Computed values

With HSE06, we obtain for SnZn2GeN4 in Pc a density of 6.337 g cm⁻³, an avg. NN distance r_NN of 1.927 Å, an a-axis lattice constant of 5.326 Å, a length of lattice vector b of 5.654 Å, a lattice parameter c of 8.461 Å and a β (conventional cell) of 128.9 deg.
With PBEsol, we obtain for InSbS4 in C2/m a density of 4.439 g cm⁻³, an avg. NN distance r_NN of 2.533 Å, an a-axis lattice constant of 13.20 Å, a length of lattice vector b of 3.664 Å, a lattice parameter c of 6.361 Å and a β (conventional cell) of 117.4 deg.
Calculations on Ga2InFe6Ti3 in Immm with PBEsol yield a density of 8.169 g cm⁻³, an avg. NN distance r_NN of 2.472 Å, an a-axis lattice constant of 4.123 Å, a length of lattice vector b of 5.841 Å, a lattice parameter c of 12.37 Å and a mean interatomic distance between indium and its 8 nearest neighbouring atoms of 2.588 Å.
With r2SCAN, we obtain for Ca4IrRhAg2N2 in I4/mmm a density of 6.046 g cm⁻³, an avg. NN distance r_NN of 2.392 Å, an a-axis lattice constant of 7.131 Å, a lattice parameter c of 7.554 Å, a mean interatomic distance between rhodium and its 2 nearest neighbouring atoms of 1.899 Å and a mean interatomic distance between iridium and its 2 nearest neighbouring atoms of 1.878 Å.
With r2SCAN, we obtain for MgRh2In in R-3m a density of 9.196 g cm⁻³, an avg. NN distance r_NN of 2.725 Å, an a-axis lattice constant of 4.449 Å, a lattice parameter c of 10.90 Å and a mean bond length between the Mg site and its 8 nearest neighbours of 2.725 Å.
Calculations on LaInSiSn in Pmmm with r2SCAN yield a density of 6.661 g cm⁻³, an avg. NN distance r_NN of 3.210 Å, an a-axis lattice constant of 4.504 Å, a length of lattice vector b of 4.574 Å, a lattice parameter c of 4.847 Å and a mean bond length between the Si site and its 12 nearest neighbours of 3.283 Å.
With HSE06, we obtain for Sn4Zn3MgAs8 in P1 a density of 5.156 g cm⁻³, an avg. NN distance r_NN of 2.525 Å, an a-axis lattice constant of 6.877 Å, a length of lattice vector b of 7.244 Å, a lattice parameter c of 8.369 Å and a mean bond length between the Sn site and its 4 nearest neighbours of 2.617 Å.
With r2SCAN, we obtain for GaIr2Y2 in Immm a density of 10.44 g cm⁻³, an avg. NN distance r_NN of 2.716 Å, an a-axis lattice constant of 4.116 Å, a length of lattice vector b of 5.803 Å, a lattice parameter c of 8.418 Å and a mean bond length between the Ir site and its 10 nearest neighbours of 2.880 Å.
With r2SCAN, we obtain for TiTaMnNi in F-43m (+1% biaxial strain in the (001) plane) a density of 10.30 g cm⁻³, an avg. NN distance r_NN of 2.618 Å, a shortest Ti nearest-neighbour distance of 2.618 Å, a distance from Ti to its farthest first-shell neighbor of 2.618 Å and a perpendicular strain ε_⊥ along the (001) normal of -1.126 %.
With r2SCAN, we obtain for SnAgMg in F-43m a density of 6.125 g cm⁻³, an avg. NN distance r_NN of 2.806 Å, an a-axis lattice constant of 6.480 Å and a mean bond length between the Ag site and its 8 nearest neighbours of 2.806 Å.
Calculations on WZrSe2Te2 in P3m1 with r2SCAN+rVV10 yield a density of 7.541 g cm⁻³, an avg. NN distance r_NN of 2.681 Å, an a-axis lattice constant of 3.664 Å, a lattice parameter c of 13.03 Å and a mean bond length between the W site and its 6 nearest neighbours of 2.667 Å.
Calculations on HfRu2As2 in I4/mmm with r2SCAN yield a density of 10.80 g cm⁻³, an avg. NN distance r_NN of 2.533 Å, an a-axis lattice constant of 4.094 Å, a lattice parameter c of 9.730 Å and a mean bond length between the As site and its 5 nearest neighbours of 2.392 Å.